Relaxed structures from a DFT study of anatase TiO2 with 1 Gd for Ti and 1 interstitial H in 16 formula units; lowest arrangement found, stress-free

They can include metastable forms, forms that only their symmetry keeps from distorting, and reference structures, such as a clean host or a free molecule. Many lattices were held, and may come from another functional. Learned potentials proposed many of the starting structures, and made any amorphous part.

A crystal, started in the anatase structure (GdTi15HO32), loosely relaxed in PBEsol with the lattice free:
{"group": "Pm", "cell": {"a": 7.591, "b": 7.621, "c": 9.738, "beta": 90.23}, "sites": [["Gd", "1b", 0.2565, 0.5, 0.5], ["H", "1b", 0.078, 0.5, 0.7552], ["O", "1a", 0.0002, 0, 0.4516], ["O", "1a", 0.2483, 0, 0.7556], ["O", "1a", 0.2514, 0, 0.2934], ["O", "1a", 0.4992, 0, 0.0406], ["O", "1a", 0.5047, 0, 0.4499], ["O", "1a", 0.7402, 0, 0.704], ["O", "1a", 0.7518, 0, 0.2903], ["O", "1a", 0.9972, 0, 0.0412], ["O", "1b", 0.2057, 0.5, 0.7358], ["O", "1b", 0.2527, 0.5, 0.268], ["O", "1b", 0.5079, 0.5, 0.0366], ["O", "1b", 0.5255, 0.5, 0.438], ["O", "1b", 0.755, 0.5, 0.2698], ["O", "1b", 0.76, 0.5, 0.7008], ["O", "1b", 0.9864, 0.5, 0.4351], ["O", "1b", 0.9931, 0.5, 0.0333], ["O", "2c", 0.0002, 0.2471, 0.2011], ["O", "2c", 0.2491, 0.2506, 0.9657], ["O", "2c", 0.2565, 0.2227, 0.5661], ["O", "2c", 0.4984, 0.2666, 0.7936], ["O", "2c", 0.5035, 0.2474, 0.202], ["O", "2c", 0.7468, 0.2431, 0.9542], ["O", "2c", 0.7539, 0.2486, 0.5437], ["O", "2c", 0.9943, 0.248, 0.796], ["Ti", "1a", 0.252, 0, 0.49], ["Ti", "1a", 0.5054, 0, 0.245], ["Ti", "1a", 0.7514, 0, 0.4984], ["Ti", "1a", 0.9983, 0, 0.2455], ["Ti", "1b", 0.014, 0.5, 0.2361], ["Ti", "1b", 0.52, 0.5, 0.2388], ["Ti", "1b", 0.7569, 0.5, 0.4945], ["Ti", "2c", 0.2537, 0.2335, 0.767], ["Ti", "2c", 0.4998, 0.2506, 0.0023], ["Ti", "2c", 0.7498, 0.2497, 0.7476], ["Ti", "2c", 0.9924, 0.2481, 0.0005]]}

A crystal, started in the anatase structure (GdTi15HO32), relaxed in PBEsol with the lattice free:
{"group": "Pm", "cell": {"a": 7.596, "b": 7.576, "c": 9.772, "beta": 90.46}, "sites": [["Gd", "1b", 0.5022, 0.5, 0.9987], ["H", "1a", 0.3107, 0, 0.246], ["O", "1a", 0.0045, 0, 0.791], ["O", "1a", 0.0211, 0, 0.2035], ["O", "1a", 0.2503, 0, 0.5387], ["O", "1a", 0.254, 0, 0.9509], ["O", "1a", 0.4403, 0, 0.2434], ["O", "1a", 0.5031, 0, 0.794], ["O", "1a", 0.756, 0, 0.5419], ["O", "1a", 0.758, 0, 0.9497], ["O", "1b", 0.2311, 0.5, 0.9371], ["O", "1b", 0.2458, 0.5, 0.5358], ["O", "1b", 0.5012, 0.5, 0.7664], ["O", "1b", 0.506, 0.5, 0.2326], ["O", "1b", 0.7557, 0.5, 0.5326], ["O", "1b", 0.7703, 0.5, 0.9318], ["O", "1b", 0.9852, 0.5, 0.1997], ["O", "1b", 0.9997, 0.5, 0.7686], ["O", "2c", 0.0015, 0.2478, 0.4532], ["O", "2c", 0.0027, 0.2489, 0.0433], ["O", "2c", 0.2466, 0.2656, 0.2948], ["O", "2c", 0.2505, 0.2469, 0.7], ["O", "2c", 0.5025, 0.2494, 0.4623], ["O", "2c", 0.5188, 0.2228, 0.0672], ["O", "2c", 0.7515, 0.2313, 0.2944], ["O", "2c", 0.7529, 0.2467, 0.7], ["Ti", "1a", 0.0038, 0, 0.9966], ["Ti", "1a", 0.2506, 0, 0.7443], ["Ti", "1a", 0.5027, 0, 0.9912], ["Ti", "1a", 0.7563, 0, 0.747], ["Ti", "1b", 0.2338, 0.5, 0.7383], ["Ti", "1b", 0.7386, 0.5, 0.7352], ["Ti", "1b", 0.9993, 0.5, 0.9926], ["Ti", "2c", 0.0045, 0.2517, 0.2474], ["Ti", "2c", 0.2497, 0.2508, 0.499], ["Ti", "2c", 0.508, 0.2575, 0.2653], ["Ti", "2c", 0.7573, 0.2474, 0.5003]]}

A crystal, started in the anatase structure (GdTi15HO32), relaxed in r2SCAN+rVV10 with the lattice free:
{"group": "Pm", "cell": {"a": 7.604, "b": 7.584, "c": 9.76, "beta": 90.41}, "sites": [["Gd", "1b", 0.5011, 0.5, 0.9989], ["H", "1a", 0.3153, 0, 0.2489], ["O", "1a", 0.0042, 0, 0.79], ["O", "1a", 0.0219, 0, 0.2034], ["O", "1a", 0.2511, 0, 0.5378], ["O", "1a", 0.2534, 0, 0.9504], ["O", "1a", 0.4431, 0, 0.249], ["O", "1a", 0.503, 0, 0.7926], ["O", "1a", 0.755, 0, 0.5416], ["O", "1a", 0.7577, 0, 0.9497], ["O", "1b", 0.2302, 0.5, 0.9374], ["O", "1b", 0.2441, 0.5, 0.5357], ["O", "1b", 0.5008, 0.5, 0.7653], ["O", "1b", 0.5099, 0.5, 0.2332], ["O", "1b", 0.7569, 0.5, 0.5322], ["O", "1b", 0.7693, 0.5, 0.9322], ["O", "1b", 0.9835, 0.5, 0.2002], ["O", "1b", 0.9993, 0.5, 0.7687], ["O", "2c", 0.0016, 0.247, 0.4532], ["O", "2c", 0.0022, 0.2489, 0.0427], ["O", "2c", 0.2468, 0.2671, 0.2942], ["O", "2c", 0.2499, 0.247, 0.7001], ["O", "2c", 0.5026, 0.2518, 0.463], ["O", "2c", 0.5155, 0.2216, 0.0671], ["O", "2c", 0.7516, 0.2296, 0.2941], ["O", "2c", 0.7533, 0.2468, 0.7002], ["Ti", "1a", 0.0045, 0, 0.9966], ["Ti", "1a", 0.2499, 0, 0.7438], ["Ti", "1a", 0.5033, 0, 0.9896], ["Ti", "1a", 0.7563, 0, 0.7466], ["Ti", "1b", 0.2337, 0.5, 0.7383], ["Ti", "1b", 0.7387, 0.5, 0.7351], ["Ti", "1b", 0.9983, 0.5, 0.9921], ["Ti", "2c", 0.0047, 0.2518, 0.2472], ["Ti", "2c", 0.2499, 0.2511, 0.4988], ["Ti", "2c", 0.5086, 0.2575, 0.2657], ["Ti", "2c", 0.7578, 0.2474, 0.5002]]}

A crystal, started in the anatase structure (1 Gd, 1 H, 32 O and 15 Ti atoms), relaxed in LDA with the lattice free:
49
Lattice="7.5159 0.002 -0.0293 0.0019 7.5164 -0.0171 -0.0364 -0.0221 9.6902" pbc="T T T"
O 0.015 1.852 0.402
O 0.024 5.595 0.42
O 3.947 2.064 0.631
O 3.926 5.435 0.633
O 7.379 7.499 1.892
O 0.199 3.728 1.969
O 3.803 7.509 2.234
H 2.24 3.746 2.279
O 3.233 3.745 2.255
Ti 0.01 1.838 2.396
Ti 0.004 5.633 2.377
Ti 3.789 1.823 2.545
Ti 3.78 5.682 2.538
O 1.845 1.722 2.847
O 5.638 2.029 2.83
O 5.634 5.455 2.817
O 1.842 5.761 2.837
O -0.006 1.878 4.391
O -0.008 5.612 4.38
O 3.758 1.899 4.461
O 3.755 5.602 4.455
Ti 1.856 1.865 4.829
Ti 5.666 1.893 4.824
Ti 1.849 5.631 4.816
Ti 5.668 5.606 4.808
O 5.655 -0.009 5.138
O 1.83 -0.01 5.193
O 1.85 3.749 5.206
O 5.668 3.749 5.227
O 5.659 5.612 6.747
O 1.888 1.9 6.779
O 5.619 1.901 6.767
O 1.842 5.612 6.766
Ti 5.567 -0.009 7.106
Ti 1.781 -0.009 7.151
Ti 1.869 3.749 7.202
Ti 5.657 3.752 7.214
O 3.739 0.04 7.415
O -0.022 0.119 7.486
O 0.011 3.749 7.664
O 3.758 3.785 7.679
O 5.758 7.314 8.986
O 1.717 7.336 9.058
O 1.884 3.702 9.208
O 5.665 3.719 9.184
Ti 3.748 3.733 9.61
Gd 3.751 7.489 9.65
Ti 7.481 7.484 9.552
Ti -0.002 3.723 9.652
